Computed values

According to r²SCAN, MnFe<sub>3</sub>Al(102) surface in P2<sub>1</sub>/c, #14 has a surface energy of 2.12 J/m2. At the r²SCAN level, chalcopyrite MgSiSb<sub>2</sub>(114) surface shows a surface energy of 0.64 J/m2. According to r²SCAN, the (010) surface of Cu2GeTeSe2 in Imm2 has a surface energy of 0.35 J/m2. According to r²SCAN, the (112) surface of Zr2TaW2C3 in I4/mmm has a surface energy of 2.69 J/m2. According to r²SCAN, AlClF<sub>4</sub>(101) surface in P2<sub>1</sub>/c, #14 has a surface energy of 0.23 J/m2. According to r²SCAN, a (110)-oriented surface of NaTcO(AsO<sub>4</sub>) in C2/c, #15 has a surface energy of 0.51 J/m2. According to r²SCAN, gamma-CuI(100) surface has a surface energy of 0.14 J/m2. According to r²SCAN, Ba<sub>3</sub>Sn<sub>4</sub>Ge<sub>2</sub>(10-13) surface in P3m1, #156 has a surface energy of 0.58 J/m2. According to r2SCAN+rVV10, C<sub>12</sub>H<sub>8</sub>N<sub>4</sub>S<sub>2</sub>(001) surface in P2<sub>1</sub>/c, #14 has a surface energy of 0.15 J/m2. According to r2SCAN+rVV10, the (213) surface of TeO2 in I-42d has a surface energy of 0.49 J/m2. According to r2SCAN+rVV10, C<sub>19</sub>N(010) surface in P-1, #2 has a surface energy of 3.58 J/m2. At the r²SCAN level, BeB<sub>4</sub>O<sub>6</sub>(OH)<sub>2</sub>(001) surface in P2<sub>1</sub>, #4 shows a surface energy of 0.79 J/m2. At the GGA-PBEsol level, Zr<sub>3</sub>TaTc<sub>4</sub>C<sub>4</sub>(100) surface in Pma2, #28 shows a surface energy of 2.00 J/m2. According to r²SCAN, the (100) surface of CoPd7S2 in P1 has a surface energy of 1.12 J/m2. According to r²SCAN, La<sub>4</sub>SbO<sub>4</sub>I(001) surface in C2/m, #12 has a surface energy of 0.61 J/m2. According to r2SCAN+rVV10, Ca<sub>3</sub>Bi<sub>2</sub>O(110) surface in Cmcm, #63 has a surface energy of 0.69 J/m2.